[r2SCAN meta-GGA] low-density amorphous structure of InGaZnO4 at 4.75 grams per cubic centimetre, O atom (bonded to 2 Ga and 1 Zn; 3.74 Å from the defect) at interstitial H (charge -1; as a hydroxyl; nearest metals Zn at 2.5 Å, In at 2.7 Å, In at 2.7 Å, Ga at 2.9 Å and Ga at 3.6 Å) (remark: not checked against measurements; a learned potential made the glass; it may ionize in a larger cell; metals trap two of the electrons, and in HSE06 such forms are almost never as stable as charge +1; without the cell's charged background, about 0.2 eV higher per unit of positive charge; with the core hole its sign may differ): initial-state O 1s binding-energy shift (relative to its element's mean in the defect-free film) = 0.15 eV, initial-state O 1s binding-energy shift (relative to the same atom without the defect) = -0.03 eV